Calculated properties

Compound & System & Theory & Remark & Result \\
\hline
hydroxylated TiO2 (anatase) (001), 4.7 terminal OH/nm^2 & reaction O-Ti(NMe2)3* → O-TiH(NMe2)2* + MeN=CH2 (β-hydride elimination; following O-H* + Ti(NMe2)4 → O-Ti(NMe2)3* + HNMe2; the grafted Ti is bonded to one O of the surface), 1.28 nm² supercell & HSE06-D3(BJ)//r²SCAN+rVV10 & not checked against measurements; the saddle may be that of another motion; the starting surface has a lower form & forward activation energy 2.25 eV; reverse activation energy from the adsorbed products 0.45 eV; effective energy barrier including the desorption step (largest climb from any state to any later state) 2.64 eV \\
hydroxylated rutile SnO2 (110) surface with terminal and bridging OH densities of 4.7 and 4.7 nm⁻² respectively & reaction OH* + phenol → OPh* + H2O (surface group's replacement), 1.29 nm² supercell & RPBE//r²SCAN+rVV10 & not checked against measurements; sensitive to the slab's thickness & activation energy from the adsorbed state 1.44 eV; transition state energy with respect to the isolated reactants 1.53 eV; reverse activation energy from the adsorbed products 0.99 eV; effective energy barrier including the desorption step (largest climb from any state to any later state) 1.53 eV \\
H-covered InN(0001)-(2×2) surface with N adatoms & reaction NH2(g) + H* → NH3(g) (abstraction by a radical) at a surface N adatom, 1.30 nm² supercell & HSE06-D3(BJ)//r²SCAN+rVV10 & r2SCAN+rVV10 missed its lab check on barriers; the surface has already gained unpaired spins & activation energy from the adsorbed state 0.44 eV; effective energy barrier including the desorption step (largest climb from any state to any later state) 1.36 eV \\
Si(100)-(2×1), with one H on each dimer atom & etch step (*Si)2SiBr2 + Br(g) → (*Si)SiBr3 + *Si• (Br• breaking the Si-Si back bond; once the site has reacted with 1 HBr), 1.18 nm² cell & r²SCAN+rVV10 & this method missed its lab check on barriers; a barrierless path may exist; a structure isn't fully relaxed; its electronic state is in doubt; semilocal DFT tends to lower or remove radicals' barriers; the path was followed in a higher electronic state & ETS − EIS 0.04 eV; transition-state energy relative to the final state, ETS − EFS 0.30 eV; overall energy barrier (largest energy rise from any state to any later state) 0.04 eV \\